Calculated properties

- ScCdInO4 (R3m): r2SCAN0 calculated bandgap energy 3.69 eV
- GeSi₄C₄Sn (Imm2, no. 44), +1% equibiaxial strain in (001): LDA calculated bandgap energy 0.00 eV